formula, symmetry, system, theory, remark, result
CaCuPtGe2, I-4m2, "Hf substituting for Ca, 1 in 5", HSE06, -, density of states within about 0.4 eV of the Fermi level 0.343 states/eV per atom
Sc5C(11-20) slab, R-3m, film thickness 6.5 Å, r2SCAN, -, mean distance to the nearest neighbour 2.609 Å; distance between the film's outermost nuclei 4.887 Å; shortest distance between two atoms 2.130 Å
BiIn3Se, P2_1/m, -, PET-MAD-S 1.6 (machine-learned potential), -, bulk modulus 24 GPa
Ru2Y5O12, C2/m, "Fe(Ru) defect, 1 out of 4", PBEsol, doubtful, calculated widest gap near the Fermi level 0.246 eV
CoRuSrAs2, I-4m2, -, r2SCAN, -, lattice constant a 3.967 Å; lattice constant c 12.12 Å
Hf2Sc3N4, C2/m, "As(N) defect (next to 3 Hf and 3 Sc), 1 out of 12", HSE06, -, density of states within about 0.4 eV of the Fermi level 0.267 states/eV per atom
LuSi2NbO8, I-4, "neutral V(Si) defect (site 2 of 2), calculated in a cell of 48 atoms", HSE06, doubtful, calculated widest gap near the Fermi level 2.482 eV
Al2LaBaO6, Fm-3m, "Sc(La) defect, 1 out of 4", PBEsol, -, density of states within about 0.4 eV of the Fermi level 0.608 states/eV per atom
NiPdFe2(100) slab, I4/mmm, film thickness 3.6 Å, HSE06, -, density of states within about 0.2 eV of the Fermi level 0.328 states/eV per atom; spin polarisation near the Fermi level -19.63 %; largest spin moment on one atom 3.405 μB
Co2Ir3Ru2, C2/m, -, r2SCAN+rVV10, -, volume 13 Å³ per atom
hexagonal ZnSe, -, "B at the Zn position, substitution level 1/18", SevenNet-0 (machine-learned potential), -, substitution energy 2.4 eV
Ca2CsO6I, R3, -, r2SCAN, -, shear modulus (Hill average) 30.06 GPa; Young's modulus (Hill average) 79.45 GPa; elastic constant C11 122.4 GPa; elastic constant C12 52.39 GPa; elastic constant C13 49.45 GPa; elastic constant C33 119.4 GPa